DFT results

the reaction HCOOH* → COOH* + H* on Ru(0001) precovered with 9.8 CO per nm², 1.02 nm² cell | RPBE//rev-vdW-DF2 (remark: not checked against measurements) | ΔrE for separately adsorbed species 0.31 eV
initially clean amorphous InGaZnO₄ with 3.4 O atoms per nm² each replaced by 2 Br, removal of one surface atom as GaBr3(g), 1.16 nm² surface cell | RPBE//r2SCAN+rVV10 (remark: not checked against measurements; a rebuilt layer, which a real surface needn't reach; an upper bound; one patch of a glass that a learned potential made) | E_removal (easiest site found, any ligands from the surface) 0.56 eV